Simulation summary

PBEsol run on Ru2AlGe [No. 123] (remark: doubtful: the cell and its end members may not have kept one structure) finished: ΔE_mix vs. Pm-3m RuAl and Pm-3m RuGe = -37.50 meV/atom